* ordered AlSb0.75As0.25 in Amm2, no. 38, +1.6% biaxial strain in the (001) plane, other dimensions held: HSE06 calculated lowest direct band-gap energy E_dir 0.865 eV
* ordered Ge0.5Sn0.5Se2, 2D sheet: LDA valence band maximum below the vacuum level 5.91 eV
* Sn2PtTe6 in P-3m1: PW91 (remark: doubtful: it includes the strain energy of another functional's geometry) heat of formation -0.15 eV atom⁻¹
* ordered Si0.75Ge0.25O2 in R-3, no. 148, -1.5% biaxial strain in the (0001) plane: rev-vdW-DF2 harmonic mean of the directional hole effective masses 1.248 m_e
* ordered Ga0.25Al0.75N in P3m1, no. 156, +1.6% uniaxial strain along [0001]: PET-OMAD-S+D3(BJ) (machine-learned potential) strain energy per atom 2.740 meV/atom, applied uniaxial stress (σ > 0 for tension) 5.301 GPa
* BN in P63/mmc, +1% biaxial strain in the (0001) plane: GLLB-SC (remark: doubtful) harmonic mean of the directional hole effective masses 1.827 m_e
* PbSn3O4 in Cm, no. 8, at 1 GPa: rev-vdW-DF2 conduction-band effective mass 0.28 m_e
* Ge2Sb2S5 in P-3m1, no. 164: rev-vdW-DF2 conduction-band effective mass 0.21 m_e
* NiRu in Pm-3m, no. 221, at 1.5 GPa: SevenNet-0 (machine-learned potential) K0 257 GPa
* InCuO in C2/c, no. 15, at 2.5 GPa: PBEsol average volume per atom 16.9 Å3/atom
* CsCl-type TaW: PET-MAD-S 1.6 (machine-learned potential) average volume per atom 16.9 Å3/atom
* ordered Hf0.375Zr0.625N in P-6m2, no. 187: PW91 density of states within about 0.4 eV of the Fermi energy 0.258 states/eV per atom
* TaNbP2 in P-6m2, at 3 GPa: WC N(EF) 0.621 states/eV per atom, mean carrier speed at the Fermi energy 3.431 10⁵ m/s
* PdAl2Si2 in P-3m1, no. 164: PBE (remark: doubtful: it includes the strain energy of another functional's geometry) heat of formation -0.05 eV atom⁻¹
* manganous bromide in C2/m, no. 12, +3% shear strain between [010] and [001]: rev-vdW-DF2 highest spin magnetic moment among all atomic sites 4.369 μB, strain energy per atom 0.455 meV/atom, shear stress 0.186 GPa [experiment: unstrained MnBr2 (CdI2 type, P-3m1): ordered moment = 5 μB (for Mn)]
* ordered Zr0.8Hf0.2O2 in Immm, no. 71: r2SCAN (remark: doubtful) harmonic mean of the directional hole effective masses 0.709 m_e